Simulation summary

Task: estimate the hybrid DFT (HSE06) result for Na2CO3 (C2/m).
Answer: calculated band gap 6.01 eV

Task: estimate the DD-r²SCANH with spin-orbit coupling result for the lead aluminum oxide Pb4Al2O7 (P-3m1, no. 164).
Answer: calculated band gap 3.85 eV

Task: estimate the DFT-PBE result for the niobium rhodium hydride Nb2RhH2 (I4/mmm, no. 139).
Answer: calculated band gap 0.00 eV

Task: estimate the hybrid DFT (HSE06) result for NaWSbO6 (R3, no. 146).
Answer: calculated band gap 3.97 eV

Q: What does hybrid DFT (HSE06) give for CsS2O4 (P21/c)?
A: The calculated band gap is 3.80 eV.

Task: estimate the hybrid DFT (HSE06) result for the potassium magnesium cadmium arsenide KMg2Cd2As3 (P-4m2, no. 115).
Answer: calculated band gap 1.17 eV

Task: estimate the DFT (r2SCAN) result for Ti4InB2C2 (R3m, no. 160).
Answer: calculated band gap 0.00 eV

Task: estimate the HSE06 with spin-orbit coupling result for the thallium copper sulfide TlCuS (P4/nmm, no. 129).
Answer: calculated band gap 0.67 eV

Q: What does DD-r²SCANH with spin-orbit coupling give for In3I2Br (P-3m1, no. 164)?
A: The calculated band gap is 1.73 eV.

Q: What does hybrid DFT (HSE06) give for K3WO3(PO4) (P3m1, no. 156)?
A: The calculated band gap is 5.00 eV.

Q: What does hybrid DFT (HSE06) give for Cu2Ga3Se4Br3 (Pm, no. 6)?
A: The calculated band gap is 1.84 eV.

Q: What does HSE06+D3 give for LuSBr (Pmmn)?
A: The calculated band gap is 3.75 eV.

Task: estimate the hybrid DFT (HSE06) result for ZnGeSiO5 (C2/c, no. 15).
Answer: calculated band gap 5.00 eV

Q: What does hybrid DFT (HSE06) give for the silver iodide AgI (P63/mmc, no. 194)?
A: The calculated band gap is 2.16 eV.
When AgI (cubic) is measured, the band gap is 2.8 eV.

Q: What does DFT (r2SCAN) give for the niobium nitride NbN (P-62m, no. 189)?
A: The calculated band gap is 0.00 eV.
Experimentally, NbN (phase not stated) has a band gap of 0 eV (a metal, no gap).

Q: What does DFT (r2SCAN) give for the thorium iridium beryllium silicide ThIr2BeSi (I4mm, no. 107)?
A: The calculated band gap is 0.00 eV.

Task: estimate the hybrid DFT (HSE06) result for the indium chromium bromide InCrBr3 (C2/c, no. 15).
Answer: calculated band gap 2.74 eV

Task: estimate the hybrid DFT (HSE06) result for Cs4GeI3Br3 (R3c, no. 161).
Answer: calculated band gap 4.23 eV

Task: estimate the hybrid DFT (HSE06) result for PSCl (Cmce, no. 64).
Answer: calculated band gap 3.17 eV

Task: estimate the DD-r²SCANH with spin-orbit coupling result for the barium magnesium sulfide BaMgS2 (Cmc21, no. 36).
Answer: calculated band gap 4.11 eV

Task: estimate the DD-RSH-CAM with spin-orbit coupling result for AlAsSe3 (Cmc21, no. 36).
Answer: calculated band gap 1.72 eV

Task: estimate the hybrid DFT (HSE06) result for Cs2LiBiF6 (Fm-3m).
Answer: calculated band gap 6.29 eV

Q: What does hybrid DFT (HSE06) give for La4Ge3S12 (R3c, no. 161)?
A: The calculated band gap is 3.00 eV.

Task: estimate the DFT (r2SCAN) result for Li3Ga2 (R-3m).
Answer: calculated band gap 0.00 eV

Q: What does r²SCAN+U give for LiUO3 (R3c)?
A: The calculated band gap is 2.38 eV.

Q: What does DFT-PBEsol give for the sodium barium thallium nitride NaBa4TlN2 (Cm, no. 8)?
A: The calculated band gap is 0.00 eV.

Task: estimate the DFT (r2SCAN) result for the zirconium tantalum nitride ZrTaN2 (P63/mmc, no. 194).
Answer: calculated band gap 0.00 eV

Task: estimate the hybrid DFT (HSE06) result for CsZnPO4 (Pna21, no. 33).
Answer: calculated band gap 5.88 eV

Q: What does hybrid DFT (HSE06) give for the lead mercury fluoride PbHg2F6 (Immm, no. 71)?
A: The calculated band gap is 3.35 eV.

Task: estimate the hybrid DFT (HSE06) result for CsGe2SiP3 (Pmc21, no. 26).
Answer: calculated band gap 2.19 eV

Q: What does BEEF-vdW give for YbCuGe (P63/mmc)?
A: The calculated band gap is 0.00 eV.
Experiment gives YbCuGe (hexagonal) a band gap of 0 eV (a metal, no gap).

Task: estimate the hybrid DFT (HSE06) result for Rb2Mg2HF5 (P4/mmm, no. 123).
Answer: calculated band gap 7.48 eV